Computed values

[DFT (r2SCAN)] CuAu-I-type MnPt, dilute-limit Ag incorporation (remark: it replaces Mn; with a chemical potential of -1.23 eV for the replaced atom): solution energy E_sol (elemental solute reference) = 0.08 eV
[DFT (r2SCAN)] Cr2GaC [P63/mmc, hexagonal], dilute-limit Al incorporation (remark: it replaces Ga; with a chemical potential of -0.42 eV for the replaced atom): solution energy E_sol (elemental solute reference) = -0.35 eV
[DFT (r2SCAN)] FeB-type TiSi, dilute-limit As incorporation (remark: it replaces Si; with a chemical potential of -0.59 eV for the replaced atom): solution energy E_sol (elemental solute reference) = -0.34 eV
[DFT (r2SCAN)] orthorhombic Cu2GeSe3 [Imm2], dilute Ga solute (remark: it replaces Ge; with a chemical potential of 0.0 eV for the replaced atom): solution energy E_sol (elemental solute reference) = -1.18 eV
[DFT (r2SCAN)] LaIrSi [P213], dilute V solute (remark: it replaces Si; with a chemical potential of -1.7 eV for the replaced atom): solution energy E_sol (elemental solute reference) = 0.89 eV
[DFT (r2SCAN)] LaNi2Al3 [Cmcm], dilute Mo solute (remark: it replaces Ni; with a chemical potential of -0.86 eV for the replaced atom): solution energy E_sol (elemental solute reference) = 1.33 eV
[DFT (r2SCAN)] kagome Fe3Sn2 [R-3m, rhombohedral], dilute-limit Mn incorporation (remark: it replaces Fe; with a chemical potential of 0.0 eV for the replaced atom): solution energy E_sol (elemental solute reference) = -0.10 eV
[DFT (r2SCAN)] Sc8C4N [R-3m, rhombohedral], dilute-limit Si incorporation (remark: it replaces N; with a chemical potential of -4.0 eV for the replaced atom): solution energy E_sol (elemental solute reference) = -0.27 eV
[DFT (r2SCAN)] L10 MnIr, dilute-limit V incorporation (remark: it replaces Mn; with a chemical potential of -0.91 eV for the replaced atom): solution energy E_sol (elemental solute reference) = -1.10 eV
[DFT (r2SCAN)] FePd2Se2 [Ibam], dilute Al solute (remark: it replaces Se; with a chemical potential of -0.63 eV for the replaced atom): solution energy E_sol (elemental solute reference) = -1.04 eV
[r²SCAN+rVV10] In4SbAs3 [P-43m, cubic], dilute-limit Pd incorporation (remark: it replaces As; with a chemical potential of -0.72 eV for the replaced atom): solution energy E_sol (elemental solute reference) = 1.00 eV
[DFT (r2SCAN)] WFe2 [P63/mmc], dilute Ni solute (remark: it replaces Fe; with a chemical potential of 0.0 eV for the replaced atom): solution energy E_sol (elemental solute reference) = -0.07 eV
[DFT (r2SCAN)] Zr3Zn3N [Fd-3m, cubic], dilute-limit Rh incorporation (remark: it replaces Zn; with a chemical potential of -0.44 eV for the replaced atom): solution energy E_sol (elemental solute reference) = -1.30 eV
[DFT (r2SCAN)] θ-CuAl2 [I4/mcm, tetragonal], dilute-limit Mg incorporation (remark: it replaces Al; with a chemical potential of 0.0 eV for the replaced atom): solution energy E_sol (elemental solute reference) = 0.16 eV
[DFT (r2SCAN)] cementite-type Cr3C, dilute-limit Si incorporation (remark: it replaces Cr; with a chemical potential of 0.0 eV for the replaced atom): solution energy E_sol (elemental solute reference) = 0.19 eV
[DFT (r2SCAN)] Co2B [I4/mcm], dilute Ti solute on Co's site (remark: with a chemical potential of 0.0 eV for the replaced atom): solution energy E_sol (elemental solute reference) = -0.71 eV